Calculated properties

When Al(dmap)Cl2 adsorbed on Al-terminated NiAl(100) (dmap: 1-dimethylamino-2-propoxide) is calculated with rev-vdW-DF2, the change in zero-point energy upon adsorption is 0.01 eV, the net atoms-in-molecules (AIM) charge of the adsorbate is -1.45 e, the ΔΦ upon adsorption (1 adsorbate per 1.49 nm²) is -1.32 eV and the highest harmonic vibrational frequency of the adsorbate is 3060 cm^-1.